First-principles data

Compound; Case; Theory; Remark; Impurity segregation energy with respect to the substitutional position in bulk Ru (negative = attractive) [eV]
hcp-Ru STGB (101̄3)[12̄10] with Mo solute; replacing ruthenium 2.3 Å from the grain-boundary plane, one solute atom for every 0.67 nm²; r2SCAN meta-GGA; this method missed its lab check; -0.08